Calculated properties

[DFT-r2SCAN] Cu at the coincidence interface of Ir(111) with Ti-terminated TiN(111), most stable site, one solute atom per 1.02 nm², matched at 16:13 surface cells, rotated by 13.9°, TiN strained by 0.8% and 0.8% (remark: an idealized interface, with no sites tried inside the TiN): shortest Cu–Ir interatomic distance involving the solute = 2.63 Å, net Bader charge of the Cu solute = 0.37 e, Hirshfeld magnetic moment of the copper solute = 0.00 μB, Voronoi volume of the Cu solute = 13.9 Å3